First-principles data

Within r2SCAN, a sheet of CdCl2 in R-3m (3 layers) is found to have an electron affinity χ of 3.98 eV.
Within r2SCAN, the (10-11) surface of intermetallic HfMn6Sn6 in P6/mmm (film 8.2 angstroms in thickness) is found to have a net spin moment of 1.75 μB/atom.